| Crystal | Space group | Functional | Result |
|---|---|---|---|
| PuHBr4 | P-1, #2 | r2SCAN+rVV10 | mean atoms-in-molecules (AIM) charge on Pu 1.92 e; mean atoms-in-molecules (AIM) charge on H 0.29 e; mean atoms-in-molecules (AIM) charge on Br -0.55 e |
| PdFeAs6 | C2/m, #12 | r2SCAN | mean atoms-in-molecules (AIM) charge on Fe 0.28 e; mean atoms-in-molecules (AIM) charge on Pd -0.14 e; mean atoms-in-molecules (AIM) charge on As -0.02 e |
| Ru4CoZr5 | P4/mmm, #123 | r2SCAN | mean atoms-in-molecules (AIM) charge on Zr 1.51 e; mean atoms-in-molecules (AIM) charge on Co -1.23 e; mean atoms-in-molecules (AIM) charge on Ru -1.58 e |
| La6CrGe2S14 | P1 | r2SCAN | mean atoms-in-molecules (AIM) charge on La 1.95 e; mean atoms-in-molecules (AIM) charge on Cr 1.19 e; mean atoms-in-molecules (AIM) charge on Ge 1.44 e; mean atoms-in-molecules (AIM) charge on S -1.13 e |
| Cs2Ca2NpO6 | C2/m | r2SCAN+U | mean atoms-in-molecules (AIM) charge on Cs 0.84 e; mean atoms-in-molecules (AIM) charge on Ca 1.57 e; mean atoms-in-molecules (AIM) charge on Np 2.75 e; mean atoms-in-molecules (AIM) charge on O -1.26 e |
| Tl2AtBr | R-3m, #166 | r2SCAN+rVV10 | mean atoms-in-molecules (AIM) charge on Tl 0.60 e; mean atoms-in-molecules (AIM) charge on At -0.52 e; mean atoms-in-molecules (AIM) charge on Br -0.67 e |
| Pt2Ni6LaCaB2 | P6/mmm, #191 | r2SCAN | mean atoms-in-molecules (AIM) charge on Ca 1.39 e; mean atoms-in-molecules (AIM) charge on La 1.45 e; mean atoms-in-molecules (AIM) charge on Ni -0.09 e; mean atoms-in-molecules (AIM) charge on Pt -0.82 e; mean atoms-in-molecules (AIM) charge on B -0.33 e |
| C10H10AgBF4N4S | P2_12_12, #18 | r2SCAN+rVV10 | mean atoms-in-molecules (AIM) charge on Ag 0.64 e; mean atoms-in-molecules (AIM) charge on B 2.52 e; mean atoms-in-molecules (AIM) charge on C 0.44 e; mean atoms-in-molecules (AIM) charge on N -1.31 e; mean atoms-in-molecules (AIM) charge on H 0.11 e; mean atoms-in-molecules (AIM) charge on S 0.06 e |
| Ga2Zn2Au2Y | R-3m, #166 | r2SCAN | mean atoms-in-molecules (AIM) charge on Y 1.73 e; mean atoms-in-molecules (AIM) charge on Au -1.05 e; mean atoms-in-molecules (AIM) charge on Zn 0.28 e; mean atoms-in-molecules (AIM) charge on Ga -0.09 e |
| K2Al2O9P2 | P-1, #2 | r2SCAN | mean atoms-in-molecules (AIM) charge on K 0.90 e; mean atoms-in-molecules (AIM) charge on Al 2.58 e; mean atoms-in-molecules (AIM) charge on P 3.89 e; mean atoms-in-molecules (AIM) charge on O -1.64 e |
| Mn2Ni3Zn | P4/mmm | r2SCAN | mean atoms-in-molecules (AIM) charge on Mn 0.60 e; mean atoms-in-molecules (AIM) charge on Ni -0.46 e; mean atoms-in-molecules (AIM) charge on Zn 0.19 e |
| ZrPb4Sb3O13 | R3m, #160 | r2SCAN | mean atoms-in-molecules (AIM) charge on Pb 1.30 e; mean atoms-in-molecules (AIM) charge on Zr 2.69 e; mean atoms-in-molecules (AIM) charge on Sb 3.03 e; mean atoms-in-molecules (AIM) charge on O -1.31 e |